ZnSnWO6 (P-31c) | SevenNet-0 (machine-learned potential) | G_Hill 65.57 GPa | Young's modulus (Voigt–Reuss–Hill average) 173.6 GPa | c11 254.3 GPa | c12 140.5 GPa | c13 121.2 GPa | c33 212.2 GPa
MnFePt2Ni4 (Pmm2), neutral nickel vacancy (V_Ni) (site 4 of 4), 32-site supercell, all Δμ = 0 relative to the elemental phases | rMS-RPBEl (remark: doubtful: it includes the strain energy of another functional's geometry) | defect formation enthalpy ΔHf 2.0 eV
B2Al8P2SbAs7 (Pm) | MACE-MPA-0 (machine-learned potential) | formation energy -0.2 eV per atom
GdCu2O4 (I41/a), neutral gadolinium vacancy (V_Gd), cell size N_atoms = 28 | PBEsol+DMFT | largest long-lived d-shell local moment in the paramagnetic state 0.151 μB | largest instantaneous d-shell magnetic moment 0.840 μB
BaFeRhAs2 (I-4m2) | DFT-PBEsol | density of states within about 0.2 eV of the Fermi energy 0.543 states/eV per atom | G_Hill 46.77 GPa | Young's modulus (Voigt–Reuss–Hill average) 118.8 GPa | c11 167.1 GPa | c12 60.88 GPa | c13 58.75 GPa
Mg2Ga5 (I4/mmm), copper atom occupying a magnesium lattice site (Cu_Mg), 1 of 12 replaced | DFT-PBEsol | substitution energy 0.9 eV
Fe6CoPt (I4/mmm), Pd substituting for Pt, 1 in 4 | DFT-r2SCAN | density of states within about 0.4 eV of the Fermi energy 0.471 states/eV per atom | spin polarisation of the electronic states near the Fermi level -44.58 % | net magnetic moment of the simulation cell (spin only) 77.68 μB | maximum local spin moment 3.047 μB
rock salt zirconium carbide (Fm-3m) | AM05 | density of states within about 0.4 eV of the Fermi energy 0.161 states/eV per atom